First-principles data

When C on O's site in monoclinic ZrO2 (space group P21/c) (on the O site with 4 Zr neighbours at a mean 2.21 Å, net spin 1 μB at charge +1 and 0 μB at charge 0, in a metastable form at charge +1) is calculated with hybrid DFT (HSE06) (remark: one charge is never the lowest (negative U); the host also self-traps holes; such energies were too low in their lab check), the vertical emission energy if radiative (hole capture at charge 0) is 1.69 eV and the vertical photoionization energy (hole release from charge +1) is 4.03 eV. We ran DFT (r2SCAN) on a substitutional Si impurity at the Hf site next to a substitutional W impurity at the Hf site (Si_{Hf}–W_{Hf}) in m-hafnium oxide (μ_tot(q = +1) = 1 μB, μ_tot(q = 0) = 2 μB, q = 0 in a metastable atomic configuration) (remark: such energies were too low in their lab check) and found that its vertical emission energy if radiative (electron capture at charge +1) is 0.40 eV and its vertical photoionization energy (electron release from charge 0) is 2.17 eV. We ran hybrid DFT (HSE06) on a substitutional Ir impurity at the Ti site (Ir_{Ti}) in rutile titanium dioxide (space group P42/mnm) (M_tot = 0 μ_B at q = -1, M_tot = 1 μ_B at q = -2) (remark: depends on the cell's size; the host also self-traps holes; such energies were too low in their lab check) and found that its vertical emission energy if radiative (hole capture at charge -2) is 2.19 eV. When Pt on Si's site next to interstitial C in diamond cubic Si (space group Fd-3m) (net spin 0 μB at charge 0 and 1 μB at charge -1, in a metastable form at charge -1) is calculated with HISS (remark: the same atoms are lower as another defect; the spin is unsure; such values missed their lab check), the vertical emission energy if radiative (electron capture at charge 0) is 0.42 eV, the vertical photoionization energy (electron release from charge -1) is 0.57 eV, the vertical emission energy if radiative (hole capture at charge -1) is 0.86 eV and the vertical photoionization energy (hole release from charge 0) is 1.00 eV. We ran HISS on a substitutional Pb impurity at the Ga site (Pb_{Ga}) in beta-gallium oxide (6-fold O-coordinated Ga site, mean distance 2.00 Å, total magnetic moment 1 μB for q = 0 and 0 μB for q = -1) (remark: one charge is never the lowest (negative U); such values missed their lab check) and found that its vertical emission energy if radiative (electron capture at charge 0) is 0.22 eV and its vertical photoionization energy (electron release from charge -1) is 2.67 eV. We ran DFT (r2SCAN) on a substitutional Co impurity at the La site (Co_{La}) in A-lanthanum oxide (M_tot = 5 μ_B at q = +1, M_tot = 4 μ_B at q = 0) (remark: such energies were too low in their lab check) and found that its vertical emission energy if radiative (electron capture at charge +1) is 2.37 eV and its vertical photoionization energy (electron release from charge 0) is 4.19 eV. When interstitial N in HfZrO4 (space group Pc) (net spin 0 μB at charge -1 and 1 μB at charge -2) is calculated with DFT (r2SCAN) (remark: one charge is never the lowest (negative U); the host also self-traps holes; such energies were too low in their lab check), the vertical emission energy if radiative (hole capture at charge -2) is 0.64 eV. When As on Al's site in alpha-Al2O3 (space group R-3c) (net spin 0 μB at charge 0 and 1 μB at charge -1) is calculated with DD-r²SCAN (remark: such values missed their lab check), the vertical emission energy if radiative (electron capture at charge 0) is 0.34 eV, the vertical photoionization energy (electron release from charge -1) is 5.41 eV, the vertical emission energy if radiative (hole capture at charge -1) is 4.74 eV and the vertical photoionization energy (hole release from charge 0) is 9.81 eV. When a substitutional Ti impurity at the Si site next to a Si monovacancy (Ti_{Si}–V_{Si}) in 4H-silicon carbide (Si(h) and Si(k) sites, total magnetization 3 μ_B (q = -1) and 2 μ_B (q = -2)) is calculated with DD-r²SCAN (remark: the same atoms are lower as another defect; the spin is unsure; such values missed their lab check), the vertical emission energy if radiative (electron capture at charge -1) is 0.86 eV, the vertical photoionization energy (electron release from charge -2) is 1.55 eV, the vertical emission energy if radiative (hole capture at charge -2) is 1.95 eV and the vertical photoionization energy (hole release from charge -1) is 2.64 eV. When interstitial H (H_{i}) in hexagonal boron nitride (M_tot = 0 μ_B at q = +1, M_tot = 1 μ_B at q = 0) is calculated with DFT (r2SCAN) (remark: one charge is never the lowest (negative U); such energies were too low in their lab check), the vertical emission energy if radiative (electron capture at charge +1) is 0.54 eV, the vertical photoionization energy (electron release from charge 0) is 4.68 eV, the vertical emission energy if radiative (hole capture at charge 0) is 0.11 eV and the vertical photoionization energy (hole release from charge +1) is 4.25 eV.